| Crystal | Symmetry | Case | Theory | Remark | E_vac − EF [eV] |
|---|---|---|---|---|---|
| Mo2V7(001) surface | C2/m | slab thickness = 8.5 Å | r2SCAN meta-GGA | - | 3.7 |
| Ge4S6SeTe | - | sheet | HSE12 | doubtful: this k-mesh is coarse for a metal | 5.4 |
| GaNiPt4(010) surface | Cmmm | slab thickness = 11.1 Å | r2SCAN meta-GGA | - | 5.5 |
| ScZnSn | Pnma | (001) surface, 12.3 Å film | r2SCAN meta-GGA | - | 4.4 |
| potassium hexachloroniobate(IV) | P-3m1 | (0001) surface, slab thickness = 11.3 Å | HISS+SOC | - | 4.7 |
| V2W5 | C2/m | (001) surface, 6.9 Å film | HISS | - | 3.9 |
| FeCr2Se4 | C2/m | (110) surface, 10.2 Å film | DFT-LDA | - | 5.0 |
| Rh3V(0001) surface | P6_3/mmc | slab thickness = 8.5 Å | HSE12 | - | 5.2 |
| Ge6Ir4La(001) surface | I-42m | slab thickness = 4.5 Å | DFT-LDA | - | 5.0 |
| Pd5Pt(010) surface | C2/m | slab thickness = 16.5 Å | TM | - | 4.9 |
| L1₂-ordered AgPd3(111) surface | - | slab thickness = 4.5 Å | r2SCAN+SOC | - | 5.0 |
| TaMoS3Te | P2/m | sheet, 2 layers | r2SCAN+SOC | - | 5.9 |
| SSb4Sc5(110) surface | I4/mmm | slab thickness = 8.6 Å | r2SCAN+SOC | - | 3.9 |
| Co3Ni2Pd(101) surface | P4/mmm | slab thickness = 4.9 Å | vdW-DF2 | - | 4.9 |
| Al5Pd2Zr | - | (100) film, film thickness ~10 Å, plane indexed on the ordered lattice, Ga replacing the outermost Al atoms | HSE06 hybrid DFT | - | 4.5 |
| cerium dicarbide | - | (110) film, ca. 10 Å thick, outermost cerium exchanged for calcium | vdW-DF2 | - | 3.4 |